DFT results

* amorphous In-Ga-Zn oxide (In:Ga:Zn = 1:1:2), O atom (bonded to 2 In and 2 Zn; 2.04 Å from the defect) at an O vacancy holding one H (charge -1; as H on metal; the missing O was bonded to 2 In and 2 Zn; nearest metals In at 1.7 Å, Zn at 1.9 Å, Zn at 2.0 Å, Zn at 2.6 Å and Zn at 3.3 Å): r²SCAN (remark: such values missed their lab check; a learned potential made the glass; it may ionize in a larger cell; metals trap two of the electrons, and in HSE06 such forms are almost never as stable as charge +1; includes a lasting rearrangement of the glass) ¹⁷O quadrupolar coupling constant C_Q 1.75 MHz, quadrupolar asymmetry parameter η_Q 0.47
* amorphous mixed oxide of indium, gallium and zinc in the atomic proportions 2:1:1, O atom (bonded to 1 In and 3 Zn; 2.85 Å from the defect) at an O vacancy holding one H (charge -1; as H on metal; the missing O was bonded to 2 In and 1 Ga; nearest metals Ga at 1.5 Å, In at 1.7 Å, In at 2.3 Å, Ga at 3.8 Å and In at 3.9 Å): r²SCAN (remark: not checked against measurements; a learned potential made the glass; metals trap two of the electrons, and in HSE06 such forms are almost never as stable as charge +1; without the cell's charged background, about 0.2 eV higher per unit of positive charge; with the core hole its sign may differ) ΔE_B(O 1s, initial state) with respect to the pristine-film O average -0.24 eV, initial-state ΔBE(O 1s) vs. the same atom without the defect -0.21 eV
* F at the bcc Mo Σ9 (221)[11̄0] symmetric tilt GB, substituting for Mo 1.8 Å from the boundary plane, one solute atom per 0.89 nm²: r²SCAN (remark: this method missed its lab check) energy of the segregated solute minus that of the solute on a substitutional site in bulk Mo -2.75 eV
* OH-terminated α-cristobalite SiO₂(101), 4.9 single SiOH/nm², reaction O-Si(OEt)3* → O-Si(OH)(OEt)2* + CH2=CH2 (alkene elimination; following O-H* + Si(OEt)4 → O-Si(OEt)3* + EtOH; the grafted Si is bonded to one O of the surface), 1.63 nm² cell: HSE06-D3(BJ)//r2SCAN+rVV10 (remark: not checked against measurements) net reaction energy to the desorbed, separated products 1.05 eV, reaction energy to the separated products at the best site found 0.92 eV, reaction energy to the adsorbed products, before desorption 0.68 eV, desorption energy of the gaseous product 0.38 eV
* amorphous HfO₂ with a surface OH density of 6.7 nm⁻², Cl atom (in Cl4MoO; bonded to Mo, and to Hf of the surface) of reacted MoOCl4 (split into Cl3MoO (on O) and Cl (on Hf)), coverage 0.84 per nm²: r2SCAN on r2SCAN+rVV10 geometries (remark: one small patch, and a learned potential made the glass; other products may be lower) ground-state Bader charge of Cl -0.70 e, Cl Bader charge (core-hole state, incl. hole charge) 0.03 e, Bader electrons gained by the adsorbate upon core-hole creation (overestimates the charge transfer) 0.16
* gaseous Ni(MeCp)F⁻, doublet, anion of: fluoro(methylcyclopentadienyl)nickel: ωB97X-D3(BJ) stockholder (Hirshfeld) charge on Ni 0.05 e, MeCp Hirshfeld charge -0.59 e, stockholder (Hirshfeld) charge on F -0.46 e, Ni Hirshfeld spin population 0.93, MeCp spin population (Hirshfeld) 0.04, F Hirshfeld spin population 0.03
* AlH(Me-amd) adsorbed on Al-terminated θ-CuAl2(001), Me-amd: N,N'-dimethylacetamidinate: r2SCAN+rVV10//rev-vdW-DF2 (remark: the same calculation in rev-vdW-DF2 missed its lab check) formation energy ΔE_f with respect to solid aluminum and gaseous CH₄, NH₃ and H₂ 2.90 eV
* superlattice of alternating rutile TiO₂ and ZrO₂ layers in the (100) orientation, 1 and 1 cation planes in turn, stress-free, space group Cmc21, the ideal rutile cell's axes: DFT-LDA (remark: the same calculation in PBEsol on the r2SCAN+rVV10 structure missed its lab check) ε_∞,aa 5.82, ε_∞ along b 5.82, high-frequency relative permittivity parallel to the c axis 6.21
* Pca2₁ HfO₂ with Ce on 12.5% of cation sites, the dopants filling neighbouring cation planes one after another along b, stress-free, Hf28Ce4O64 cell: r²SCAN cell parameter a 5.285 angstrom, unit-cell dimension along the b axis 5.090 angstrom, c-axis lattice parameter 5.119 angstrom
* GaN in the flat-layer P6_3/mmc-type hexagonal structure (planarity imposed), 50% of cation sites occupied by In, stress-free, one quasi-random Ga24In24N48 cell: r2SCAN+rVV10 (remark: not checked against measurements) cell parameter a 3.514 angstrom, c-axis lattice parameter 4.831 angstrom
* gas-phase protolysis Pt(MeCp)(CH3)3 + HCOOH → Pt(HCOO)(MeCp)(CH3)2 + CH4: PW6B95-D3(BJ)//ωB97X-D3(BJ) (remark: the same calculation in ωB97M-V missed its lab check on transition metals' reaction enthalpies) enthalpy of reaction at 298 K -34.5 kJ mol⁻¹
* Ag at an Zr site in a-Cu₅₀Zr₅₀, mean over sites: RPBE on r2SCAN geometries (remark: not checked against measurements; a learned potential made the glass; only 1 site gave a value) substitution energy with bulk Ag and bulk Zr as reference states 0.37 eV
* AlCl⁻ + H₂O⁺ ion-pair channel of gas-phase AlCl(OH₂) under electron impact: ωB97M-V//ωB97X-D3(BJ) (remark: not checked against measurements) thermodynamic threshold (T = 0 K) 12.78 eV
* clean Ru(0001) surface, reaction [C6H6N]* + Ru(PhEt)(Et-chd) → [C6H6N]Ru(PhEt)* + Et-chd (Ru(PhEt)(Et-chd) = (1-ethyl-1,4-cyclohexadiene)(ethylbenzene)ruthenium) at a full inhibitor layer of aniline (bound by aniline → C6H6N* + ½ H2; 1.9 per nm²), less one molecule per cell,, 1.57 nm² cell: rev-vdW-DF2//r2SCAN+rVV10 (remark: not checked against measurements; from a constrained structure, not a true saddle) apparent activation energy relative to the separated reactants 0.76 eV, activation barrier from the adsorbed state 3.26 eV
* cubic Y₂O₃ (space group #206), oxygen–yttrium divacancy (Vac_O–Vac_Y), in its lowest form at each charge: r²SCAN (remark: the supercell may bias an open shell's anisotropy; not checked against measurements) lowest principal elastic dipole moment at charge -2 and E_F = E_v (positive sign: defect expands the lattice) 4.9 eV, elastic dipole P_mid (intermediate eigenvalue, positive for outward expansion of the crystal), charge -2, E_F = VBM 7.1 eV, largest principal value of the elastic dipole tensor in charge state -2 with the Fermi level at the VBM (positive for lattice expansion) 14.9 eV
* rutile TiO2 with 2 Sc for Ti and 1 O vacancy in 12 formula units, lowest arrangement found, stress-free, space group Pm: r2SCAN+rVV10 (remark: not checked against measurements; the rutile cell can't hold a distortion that may lower it) O contribution to the valence band maximum 0.98, proportion of the conduction band edge derived from titanium states 0.89, proportion of the conduction band edge derived from oxygen states 0.09